First-principles data

[r2SCAN ΔSCF on r2SCAN+rVV10 geometries] hydroxylated α-Al2O3(0001), with 15.3 bridging OH per nm², Al atom (bonded to C and 2 Cl, and to O of the surface) of intact adsorbed AlMeCl2, coverage 0.73 per nm² (remark: its lab check passed, but had no case like this): Al 2p3/2 chemical shift referenced to the substrate's own Al 2p3/2 line = 1.17 eV, initial-state contribution to the Al 2p3/2 core-level shift relative to the substrate peak = 1.00 eV, final-state (screening) contribution to the Al 2p3/2 binding energy shift from the substrate line = 0.17 eV
[one-shot HSE06 on r2SCAN+rVV10 orbitals and geometries] a free-standing (101) film of 10 cation layers cut from rutile (P42/mnm) SnO2, bare (remark: this method missed its lab check; the k-mesh can miss a band edge): ionisation potential from the bulk valence band maximum averaged over the two faces = 8.66 eV
[r2SCAN ΔSCF on r2SCAN+rVV10 geometries] bare NiAl(110), C atom (in C2H6In; bonded to 3 H and In; one of 2 alike) of reacted InMe3 (split into C2H6In (on Al and Ni) and CH3 (on Al and Ni)), coverage 1.08 per nm² (remark: its lab check passed, but had no case like this; other products may be lower): binding energy E_b of the carbon 1s level with respect to the Fermi energy after calibration to one experimental line = 283.13 eV
[r2SCAN+rVV10//rev-vdW-DF2] BH2N(CH3)2 on W(110) (remark: the same calculation in rev-vdW-DF2 missed its lab check): E_ad (negative = bound) = -3.13 eV, energy of formation from BH3(g), NH3(g), CH4(g) and H2(g) = -2.65 eV